Calculated properties

Q: What does AM05 give for the orthorhombic MgGeN2 (100) surface [Pna21] (film thickness 8.2 Å)?
A: The valence band maximum below the vacuum level is 4.62 eV.

Q: What does GW (G0W0 from PBE) give for NaLiTaNbO6 [R3]?
A: The calculated E_g is 4.70 eV.

Q: What does DFT (r2SCAN) give for NbW [Pm-3m]?
A: The near-Fermi-level density of states (DOS, window half-width ≈ 0.4 eV) is 0.647 states/eV per atom and the alloy formation energy referenced to the Im-3m phases of niobium and tungsten is -6.526 meV per atom.

Task: estimate the DFT (PBEsol) result for In_Li in Na2LiSbO4 [P-6m2] (at a (0001) biaxial strain of -1% (ordered structure's axes), site fraction 1/4).
Answer: calculated HOMO-LUMO energy gap ΔE_HL 0.073 eV

Task: estimate the DFT (PBE) result for the FeB-type HfSi (010) surface (film thickness 7.6 Å).
Answer: WF 3.58 eV

Q: What does DFT (PBEsol) give for the Ta2O5 (010) surface [Cmmm] (film thickness 13.0 Å)?
A: The conduction band minimum below the vacuum level is 4.72 eV.
As measured, Ta2O5 (phase not stated) has an electron affinity of 3.3 eV.

Q: What does HSE06@PBE give for P_O (2-fold site) in Al2O3 [Pnnm] (with 8.33% phosphorus) (remark: doubtful)?
A: The calculated largest eigenvalue gap in the neighborhood of the Fermi level is 1.926 eV.
When undoped Al2O3 (α (sapphire), R-3c) is measured, the band gap is 8.8 eV.

Task: estimate the DFT (PBEsol) result for In_i^× in InGa6AlN8 [Pm] (32-atom supercell).
Answer: largest atomic shift in the host crystal 1.383 Å